DFT results

Si dangling bond (Ge, O, Si back bonds) near the interface in HfO2/SiO2/Si0.5Ge0.5(001) strained to match Si, 0.7 Å into the Si0.5Ge0.5 from interface 1, the upper (001) face of Si0.5Ge0.5 against SiO2, total charge 0, reaction: Si• + NH3 → Si-NH2 + H by LC-ωPBE (remark: one path at one site in one model; the molecule starts bonded to another atom; the released atom ends up bonded, not free; more than one step, with one saddle converged; not checked against measurements) → forward barrier 3.05 eV
host nitrogen atom close to the Si3N4/Si(001) interface, 2.3 Å into the amorphous Si3N4 from interface 2, total charge +1, reaction: H in a bond of the channel → H on the interface's N by HSE06 (remark: one path at one site in one model; not checked against measurements) → forward barrier 2.22 eV, reverse barrier 2.01 eV, reaction energy (final less initial state) 0.21 eV
O dangling bond (backed by one Si) near the interface of amorphous SiO2 on monolayer MoS2, 2.4 Å into the amorphous SiO2 from interface 2, total charge 0, reaction: O-H → bare O + H on a nearby anion by HISS (remark: one path at one site in one model; an end point may not be fully relaxed; not checked against measurements) → forward barrier 2.61 eV, reverse barrier 0.25 eV, reaction energy (final less initial state) 2.36 eV
Si dangling-bond defect of the Si_2O≡Si type near the interface of HfO2 on Si(001), 0.6 Å into the Si from interface 2, the lower (001) face of Si against HfO2, total charge 0, reaction: Si-H → bare Si + H on a nearby anion by RPBE (remark: one path at one site in one model; an end point may not be fully relaxed; the same calculation in HSE06 missed its lab check) → forward barrier 1.43 eV, reverse barrier 0.14 eV, reaction energy (final less initial state) 1.28 eV
•As(Ga2As) dangling bond near the Al2O3/GaAs(001) interface with As termination, 1.2 Å into the GaAs from interface 1, the upper As-terminated (001) face of GaAs against Al2O3, total charge 0, reaction: As-H → bare As + H on a nearby anion by HISS (remark: one path at one site in one model; not checked against measurements) → forward barrier 1.84 eV, reverse barrier 1.28 eV, reaction energy (final less initial state) 0.56 eV
Ge_2Si≡Ge• centre near the interface of SiO2 on relaxed Si0.25Ge0.75(001), 0.5 Å into the Si0.25Ge0.75 from interface 2, total charge 0, reaction: Ge• + HF → Ge-F + H by HISS (remark: one path at one site in one model; the released atom ends up bonded, not free; not checked against measurements) → forward barrier 1.41 eV, reverse barrier 1.59 eV, reaction energy (final less initial state) -0.18 eV
a regular Si-O bond near the interface of nitrided SiO2 on Si0.75Ge0.25(110) strained to Si, 0.0 Å into the amorphous SiO2 from interface 1, total charge 0, reaction: among the atoms of Si-O + H2, a step that breaks H-H and forms Si-H and O-H by r2SCAN+rVV10 (remark: one path at one site in one model; a more direct path may be much lower; not checked against measurements) → forward barrier 1.78 eV, reverse barrier 0.55 eV
an As dangling bond (backed by one As, one Ga and one In) near the interface of Al2O3 on As-terminated In0.5Ga0.5As(001), 1.3 Å into the In0.5Ga0.5As from interface 1, the upper As-terminated (001) face of In0.5Ga0.5As against Al2O3, total charge 0, reaction: among the atoms of As• + HCl, a step that breaks Al-O and Cl-H and forms As-H, Al-Cl, O-Al, O-Al, Al-O and Al-Cl by r2SCAN (remark: one path at one site in one model; a more direct path may be much lower; may include a change elsewhere in the stack; the start is hardly a minimum; not checked against measurements) → forward barrier 0.02 eV
threefold-coordinated N with a dangling bond (bonded to two Si and one Ga) near Si3N4/Al0.25Ga0.75N interfaces on polar Al0.25Ga0.75N faces, 1.5 Å into the amorphous Si3N4 from interface 1, the metal face, (0001), of Al0.25Ga0.75N against Si3N4, total charge 0, reaction: N-H + H′2 → N-H′ + HH′ by r2SCAN+rVV10 (remark: one path at one site in one model; not checked against measurements) → forward barrier 1.48 eV, reverse barrier 1.48 eV, reaction energy (final less initial state) 0.00 eV
an N dangling bond (backed by three Ga) near the interface of Al2O3 on GaN(0001), 1.0 Å into the GaN from interface 2, the N face, (000-1), of GaN against Al2O3, total charge 0, reaction: N-H → bare N + H on a nearby anion by RPBE (remark: one path at one site in one model; not checked against measurements) → forward barrier 1.62 eV, reverse barrier 0.06 eV, reaction energy (final less initial state) 1.57 eV
oxygen vacancy close to the interface between amorphous Al2O3 and (-201) β-Ga2O3, 5.0 Å into the amorphous Al2O3 from interface 1, total charge +2, reaction: H in the O vacancy + H on a nearby anion → the vacancy + H2 by HSE06 (remark: one path at one site in one model; not checked against measurements) → forward barrier 0.33 eV, reverse barrier 1.24 eV, reaction energy (final less initial state) -0.91 eV
an O vacancy near the interface of SiO2 on Si(001) (model 3), 0.9 Å into the Si from interface 1, total charge 0, reaction: Si-Si + H2O → Si-OH + H-Si by r2SCAN+rVV10 (remark: one path at one site in one model; the bonds that change differ from those named; the reactants have a lower arrangement; not checked against measurements) → forward barrier 0.34 eV, reaction energy (final less initial state) -1.09 eV
O vacancy near the interface of SiO2 on polar GaN surfaces, 6.1 Å into the amorphous SiO2 from interface 1, the Ga face, (0001), of GaN against SiO2, total charge +1, reaction: Si-H-Si → Si-Si + H on a nearby anion by HISS (remark: one path at one site in one model; more than one step, with one saddle converged; not checked against measurements) → forward barrier 2.24 eV
O vacancy close to the o-HfO2(100)/a-SiO2 heterointerface, 1.9 Å into the amorphous SiO2 from interface 1, total charge +1, reaction: Si-H-Si → Si-Si + H on a nearby anion by HSE06 (remark: one path at one site in one model; not checked against measurements) → forward barrier 1.61 eV, reverse barrier 3.54 eV, reaction energy (final less initial state) -1.94 eV
near-interface oxygen vacancy in a-Y2O3/a-SiO2, 1.3 Å into the amorphous Y2O3 from interface 1, total charge 0, reaction: among the atoms of the O vacancy + H2, a step that breaks Y-O, Y-H, Y-O and Y-H and forms Y-H, Y-O, Y-H and Y-H by HSE06 (remark: one path at one site in one model; a more direct path may be much lower; an end point may not be fully relaxed; more than one step, with one saddle converged; not checked against measurements) → forward barrier 1.41 eV
near-interface O dangling bond (one Si back-bond) for SiO2 on Si0.5Ge0.5(001) biaxially strained to the Si lattice constant, 5.3 Å into the amorphous SiO2 from interface 1, total charge 0, reaction: O-H + H′2 → O-H′ + HH′ by r2SCAN (remark: one path at one site in one model; the reactants have a lower arrangement; the same calculation in HSE06 missed its lab check) → forward barrier 2.75 eV
oxygen vacancy near the Al2SiO5/GaN(0001) interface, 2.4 Å into the amorphous Al2SiO5 from interface 1, the Ga face, (0001), of GaN against Al2SiO5, total charge +1, reaction: among the atoms of Si-H-Si, a step that breaks O-Al, O-Si, O-Al and Si-H and forms O-H, Al-O and Si-Si by r2SCAN (remark: one path at one site in one model; a more direct path may be much lower; not checked against measurements) → forward barrier 2.78 eV
a regular Si-O bond near the interface of SiO2 on the polar faces of 4H-SiC (model 4), 1.4 Å into the amorphous SiO2 from interface 1, the Si face, (0001), of 4H-SiC against SiO2, total charge 0, reaction: Si-O + H2O → Si-OH + H-O by HSE06 (remark: one path at one site in one model; not checked against measurements) → forward barrier 1.51 eV, reverse barrier 0.64 eV, reaction energy (final less initial state) 0.88 eV
an O vacancy near the interface of La-doped HfO2/SiO2 on Si(001), 0.3 Å into the amorphous SiO2 from interface 3, the second interface of SiO2 with HfO2, total charge 0, reaction: the O vacancy + H2 → 2 H on its cations by r2SCAN (remark: one path at one site in one model; not checked against measurements) → forward barrier 0.12 eV, reverse barrier 1.26 eV, reaction energy (final less initial state) -1.14 eV